Crystal & Space group & System & Functional & Remark & Result \\
\hline
W2MoSi6 & C2/m & (100) face, 7.8 Å film & WC & - & WF 4.50 eV \\
Hf2CN & Pmmn & (010) face, 6.9 Å film & r2SCAN & doubtful: it includes the strain energy of another functional's geometry & E_surf 1.86 J m⁻² \\
Ti2Al2CN & Imm2 & (010) surface, 6.2 Å film & PBEsol & - & WF 3.85 eV \\
Cd3HgTe4 & Cm & (010) surface, 6.9 Å film & LDA & - & ionization potential 5.54 eV \\